First-principles data

transition-state theory on RPBE//r2SCAN+rVV10 run on Si(110) surface with H termination, reaction Si3H8(g) + H* → Si2H5* + SiH4(g) (exchange with a surface group; the molecule's Si atom gives one of its own H atoms to the leaving group, and takes the surface's) at a surface Si atom, 1.25 nm² cell (remark: not checked against measurements) finished: log10 of the rate in s⁻¹ per unoccupied site for gas-phase reactant at 1 Torr crossing the barrier at 400 °C = -13.7, log10 of the rate in s⁻¹ per unoccupied site for gas-phase reactant at 1 Torr crossing the barrier at 600 °C = -10.1, log10 of the rate in s⁻¹ per unoccupied site for gas-phase reactant at 1 Torr crossing the barrier at 800 °C = -7.9, log10 of the rate in s⁻¹ per unoccupied site for gas-phase reactant at 1 Torr crossing the barrier at 1000 °C = -6.3
transition-state theory on RPBE//r2SCAN+rVV10 run on hydrogen-passivated Si₀.₅Ge₀.₅(100)-2×1 surface with a single H bonded to every dimer atom, etch step (*Si)2Si(OH)2 + H2O(g) → (*Si)Si(OH)3 + *SiH (H2O breaking the Si-Si back bond; once the site has reacted with 1 H2O), at the Si that starts bonded to O at 1.64, O at 1.65, Si at 2.36 and Si at 2.36 Å, whose 2.36 Å bond breaks, 1.22 nm² cell (remark: r2SCAN+rVV10 missed its lab check on barriers; one random arrangement of the alloy) finished: log10 of the forward rate per vacant site (s⁻¹) from the gas at a reactant partial pressure of 1 Torr and 25 °C = -20.7, log10 of the forward rate per vacant site (s⁻¹) from the gas at a reactant partial pressure of 1 Torr and 250 °C = -11.2, log10 of the forward rate per vacant site (s⁻¹) from the gas at a reactant partial pressure of 1 Torr and 600 °C = -6.0
transition-state theory on RPBE//r2SCAN+rVV10 run on beta-Si₃N₄ (0001) surface, 6.0 NH₂/nm² + 6.0 NH/nm², reaction N-MoF5* + NH3 → N-MoF4(NH2)* + HF (co-reactant's ligand exchange; following N-H* + MoF6 → N-MoF5* + HF; the grafted Mo is bonded to one N of the surface; one surface proton has also moved), 1.50 nm² cell (remark: r2SCAN+rVV10 missed its lab check on barriers; the products lie above the transition state; the saddle may be that of another motion) finished: log10 of the rate in s⁻¹ per unoccupied site for gas-phase reactant at 1 Torr crossing the barrier at 100 °C = -11.5, log10 of the rate in s⁻¹ per unoccupied site for gas-phase reactant at 1 Torr crossing the barrier at 200 °C = -9.0, log10 of the rate in s⁻¹ per unoccupied site for gas-phase reactant at 1 Torr crossing the barrier at 300 °C = -7.3, log10 of the rate in s⁻¹ per unoccupied site for gas-phase reactant at 1 Torr crossing the barrier at 400 °C = -6.1
transition-state theory on rev-vdW-DF2//r2SCAN+rVV10 run on otherwise Cl-terminated Ge(001)-(2×1), reaction SiH2Cl2(g) → SiH2Cl* + Cl* (dissociative adsorption) at the two atoms of one dimer (bare Ge and bare Ge), 2.56 nm² cell (remark: r2SCAN+rVV10 missed its lab check on barriers) finished: log10 of the rate in s⁻¹ per unoccupied site for gas-phase reactant at 1 Torr crossing the barrier at 300 °C = -0.2, log10 of the rate in s⁻¹ per unoccupied site for gas-phase reactant at 1 Torr crossing the barrier at 400 °C = 0.0, log10 of the rate in s⁻¹ per unoccupied site for gas-phase reactant at 1 Torr crossing the barrier at 500 °C = 0.1, log10 k (s⁻¹) for barrier crossing from the adsorbed state, 300 °C = 5.8, log10 k (s⁻¹) for barrier crossing from the adsorbed state, 400 °C = 6.7, log10 k (s⁻¹) for barrier crossing from the adsorbed state, 500 °C = 7.4
transition-state theory on ωB97M-V//r2SCAN+rVV10 with a CCSD(T) cluster correction run on α-cristobalite SiO2(101) with 4.9 F per nm², ligand transfer F* + HI → I* + HF, which hands I to a top Si atom (originally bonded to 3 O and 1 F), 1.63 nm² cell (remark: r2SCAN+rVV10 missed its lab check on barriers) finished: base-10 logarithm of the forward rate per unoccupied site in s⁻¹, from the gas at 1 Torr, 150 °C = -22.0, base-10 logarithm of the forward rate per unoccupied site in s⁻¹, from the gas at 1 Torr, 250 °C = -17.3, base-10 logarithm of the forward rate per unoccupied site in s⁻¹, from the gas at 1 Torr, 350 °C = -14.1, log10 k (k in s⁻¹) at 150 °C, starting from the adsorbed state = -15.1, log10 k (k in s⁻¹) at 250 °C, starting from the adsorbed state = -10.0, log10 k (k in s⁻¹) at 350 °C, starting from the adsorbed state = -6.6
transition-state theory on rev-vdW-DF2//r2SCAN+rVV10 run on otherwise H-covered 4H-SiC(000-1), reaction SiH2(g) + CH3* → CH2(SiH3)* (insertion in a surface bond) at a surface C atom, a neighbouring C bears H, 0.98 nm² cell (remark: not checked against measurements; a structure isn't fully relaxed) finished: log10 of the rate in s⁻¹ per unoccupied site for gas-phase reactant at 1 Torr crossing the barrier at 1100 °C = 1.6, log10 of the rate in s⁻¹ per unoccupied site for gas-phase reactant at 1 Torr crossing the barrier at 1350 °C = 1.8, log10 of the rate in s⁻¹ per unoccupied site for gas-phase reactant at 1 Torr crossing the barrier at 1600 °C = 2.0
transition-state theory on rev-vdW-DF2//r2SCAN+rVV10 run on amorphous-phase AlF₃, ligand transfer F* + SiCl2(CH3)2 → Cl* + SiFCl(CH3)2, which hands Cl to a top Al atom (originally bonded to 5 F), 1.39 nm² cell (remark: r2SCAN+rVV10 missed its lab check on barriers; a higher saddle may lie on the way; one site of one small amorphous model; the barrier may be largely the molecule's release from another site) finished: base-10 logarithm of the forward rate per unoccupied site in s⁻¹, from the gas at 1 Torr, 150 °C = -4.6, base-10 logarithm of the forward rate per unoccupied site in s⁻¹, from the gas at 1 Torr, 250 °C = -3.7, base-10 logarithm of the forward rate per unoccupied site in s⁻¹, from the gas at 1 Torr, 350 °C = -3.1, log10 k (k in s⁻¹) at 150 °C, starting from the adsorbed state = -3.3, log10 k (k in s⁻¹) at 250 °C, starting from the adsorbed state = -0.4, log10 k (k in s⁻¹) at 350 °C, starting from the adsorbed state = 1.6
transition-state theory on RPBE//r2SCAN+rVV10 run on a-InGaZnO₄ surface, OH coverage 6.9 nm⁻², reaction O-ZrCl3* + H2O → O-ZrCl2(OH)* + HCl (co-reactant's ligand exchange; following O-H* + ZrCl4 → O-ZrCl3* + HCl; the grafted Zr is bonded to one O and one OH of the surface), 1.16 nm² cell (remark: r2SCAN+rVV10 missed its lab check on barriers; a higher saddle may lie on the way; one patch of a glass that a learned potential made; other bonds change too; the products lie above the transition state; the reference surface relaxed to a lower form) finished: log10 of the rate in s⁻¹ per unoccupied site for gas-phase reactant at 1 Torr crossing the barrier at 200 °C = -0.2, log10 of the rate in s⁻¹ per unoccupied site for gas-phase reactant at 1 Torr crossing the barrier at 300 °C = 0.4, log10 of the rate in s⁻¹ per unoccupied site for gas-phase reactant at 1 Torr crossing the barrier at 400 °C = 0.9, log10 k (s⁻¹) for barrier crossing from the adsorbed state, 100 °C = 2.1, log10 k (s⁻¹) for barrier crossing from the adsorbed state, 200 °C = 4.5, log10 k (s⁻¹) for barrier crossing from the adsorbed state, 300 °C = 6.1
transition-state theory on rev-vdW-DF2//r2SCAN+rVV10 run on Cl-covered monoclinic HfO₂(1̄11), 9.2 Cl atoms/nm², ligand transfer Cl* + Hhfac → hfac* + HCl, which hands hfac to a top Hf atom (originally bonded to 4 O and 3 Cl), 1.31 nm² cell (remark: r2SCAN+rVV10 missed its lab check on barriers; a lower path may exist; includes the strain of a crowded layer; the saddle may be that of another motion) finished: base-10 logarithm of the forward rate per unoccupied site in s⁻¹, from the gas at 1 Torr, 150 °C = -10.2, base-10 logarithm of the forward rate per unoccupied site in s⁻¹, from the gas at 1 Torr, 250 °C = -8.3, base-10 logarithm of the forward rate per unoccupied site in s⁻¹, from the gas at 1 Torr, 350 °C = -6.9, log10 k (k in s⁻¹) at 150 °C, starting from the adsorbed state = -2.2, log10 k (k in s⁻¹) at 250 °C, starting from the adsorbed state = 0.6, log10 k (k in s⁻¹) at 350 °C, starting from the adsorbed state = 2.5
transition-state theory on HSE06-D3(BJ)//r2SCAN+rVV10 run on hydroxylated rutile-phase SnO₂(110) bearing 4.7 terminal and 4.7 bridging OH groups per nm², reaction O-InMe2* + H2O → O-InMe(OH)* + CH4 (co-reactant's ligand exchange; following O-H* + InMe3 → O-InMe2* + CH4; the grafted In is bonded to one O and one OH of the surface), 1.29 nm² cell (remark: r2SCAN+rVV10 missed its lab check on barriers; a lower path may exist; sensitive to the slab's thickness) finished: log10 of the rate in s⁻¹ per unoccupied site for gas-phase reactant at 1 Torr crossing the barrier at 100 °C = -3.5, log10 of the rate in s⁻¹ per unoccupied site for gas-phase reactant at 1 Torr crossing the barrier at 200 °C = -2.2, log10 of the rate in s⁻¹ per unoccupied site for gas-phase reactant at 1 Torr crossing the barrier at 300 °C = -1.4, log10 of the rate in s⁻¹ per unoccupied site for gas-phase reactant at 1 Torr crossing the barrier at 400 °C = -0.8, log10 k (s⁻¹) for barrier crossing from the adsorbed state, 100 °C = -1.6, log10 k (s⁻¹) for barrier crossing from the adsorbed state, 200 °C = 1.5
transition-state theory on r2SCAN+rVV10 run on clean silicon (001) 2×1 surface with one gallium atom in the nearest like top-layer site not bonded to the site, reaction Si2H6(g) → Si2H5* + H* (dissociative adsorption) at the two atoms of one dimer (bare Si and bare Si), 2.36 nm² cell (remark: this method missed its lab check on barriers) finished: log10 of the rate in s⁻¹ per unoccupied site for gas-phase reactant at 1 Torr crossing the barrier at 400 °C = 3.7, log10 of the rate in s⁻¹ per unoccupied site for gas-phase reactant at 1 Torr crossing the barrier at 600 °C = 3.2, log10 of the rate in s⁻¹ per unoccupied site for gas-phase reactant at 1 Torr crossing the barrier at 800 °C = 2.8, log10 of the rate in s⁻¹ per unoccupied site for gas-phase reactant at 1 Torr crossing the barrier at 1000 °C = 2.7, log10 k (s⁻¹) for barrier crossing from the adsorbed state, 400 °C = 10.3, log10 k (s⁻¹) for barrier crossing from the adsorbed state, 600 °C = 10.5
transition-state theory on r2SCAN+rVV10 run on clean Si(001)-2x1, one subsurface As just under the site, reaction Si2H6(g) → Si2H5* + H* (dissociative adsorption) at the two atoms of one dimer (bare Si and bare Si), 2.36 nm² cell (remark: this method missed its lab check on barriers; a lower path may exist) finished: log10 of the rate in s⁻¹ per unoccupied site for gas-phase reactant at 1 Torr crossing the barrier at 400 °C = 2.1, log10 of the rate in s⁻¹ per unoccupied site for gas-phase reactant at 1 Torr crossing the barrier at 600 °C = 2.1, log10 of the rate in s⁻¹ per unoccupied site for gas-phase reactant at 1 Torr crossing the barrier at 800 °C = 2.1, log10 of the rate in s⁻¹ per unoccupied site for gas-phase reactant at 1 Torr crossing the barrier at 1000 °C = 2.2, log10 k (s⁻¹) for barrier crossing from the adsorbed state, 400 °C = 9.0, log10 k (s⁻¹) for barrier crossing from the adsorbed state, 600 °C = 9.8
transition-state theory on rev-vdW-DF2//r2SCAN+rVV10 run on clean Si0.75Ge0.25(001)-2×1, reaction PH3(g) → PH2* + H* (dissociative adsorption) at the two atoms of one dimer (bare Si and bare Si), 2.41 nm² cell (remark: r2SCAN+rVV10 missed its lab check on barriers; one random arrangement of the alloy) finished: log10 of the rate in s⁻¹ per unoccupied site for gas-phase reactant at 1 Torr crossing the barrier at 400 °C = 4.8, log10 of the rate in s⁻¹ per unoccupied site for gas-phase reactant at 1 Torr crossing the barrier at 600 °C = 4.2, log10 of the rate in s⁻¹ per unoccupied site for gas-phase reactant at 1 Torr crossing the barrier at 800 °C = 3.9, log10 of the rate in s⁻¹ per unoccupied site for gas-phase reactant at 1 Torr crossing the barrier at 1000 °C = 3.8, log10 k (s⁻¹) for barrier crossing from the adsorbed state, 400 °C = 6.8, log10 k (s⁻¹) for barrier crossing from the adsorbed state, 600 °C = 8.1
transition-state theory on r2SCAN+rVV10 run on GaAs(110) with OH on every surface Ga and H on every surface As, one per atom, reaction O-H* + MoO2Cl2 → O-MoO2Cl* + HCl (first ligand exchange), 1.35 nm² cell (remark: this method missed its lab check on barriers; the products lie above the transition state) finished: log10 of the rate in s⁻¹ per unoccupied site for gas-phase reactant at 1 Torr crossing the barrier at 400 °C = 4.3, log10 k (s⁻¹) for barrier crossing from the adsorbed state, 100 °C = 5.8, log10 k (s⁻¹) for barrier crossing from the adsorbed state, 200 °C = 7.3, log10 k (s⁻¹) for barrier crossing from the adsorbed state, 300 °C = 8.3, log10 k (s⁻¹) for barrier crossing from the adsorbed state, 400 °C = 9.0
transition-state theory on RPBE//r2SCAN+rVV10 run on ZrF₄(100) in the β phase, ligand transfer F* + AlCl(CH3)2 → Cl* + AlF(CH3)2, which hands Cl to a top Zr atom (originally bonded to 6 F; already with 1 Cl in place of as many F), 1.54 nm² cell (remark: r2SCAN+rVV10 missed its lab check on barriers; a higher saddle may lie on the way; a lower path may exist; the products lie above the transition state) finished: base-10 logarithm of the forward rate per unoccupied site in s⁻¹, from the gas at 1 Torr, 350 °C = -5.1, log10 k (k in s⁻¹) at 150 °C, starting from the adsorbed state = 3.8, log10 k (k in s⁻¹) at 250 °C, starting from the adsorbed state = 5.4, log10 k (k in s⁻¹) at 350 °C, starting from the adsorbed state = 6.5
transition-state theory on HSE06-D3(BJ)//r2SCAN+rVV10 run on H-terminated GaN(0001), reaction NH3(g) + H* → NH2* + H2(g) (exchange with a surface group; the molecule's H atom bonds to the surface group's H atom, and the rest of the molecule stays on the surface) at a surface Ga atom, H on three top atoms in four, 1.05 nm² cell (remark: not checked against measurements) finished: log10 of the rate in s⁻¹ per unoccupied site for gas-phase reactant at 1 Torr crossing the barrier at 700 °C = 4.7, log10 of the rate in s⁻¹ per unoccupied site for gas-phase reactant at 1 Torr crossing the barrier at 900 °C = 4.6, log10 of the rate in s⁻¹ per unoccupied site for gas-phase reactant at 1 Torr crossing the barrier at 1100 °C = 4.6, log10 k (s⁻¹) for barrier crossing from the adsorbed state, 700 °C = 5.2, log10 k (s⁻¹) for barrier crossing from the adsorbed state, 900 °C = 6.7, log10 k (s⁻¹) for barrier crossing from the adsorbed state, 1100 °C = 7.8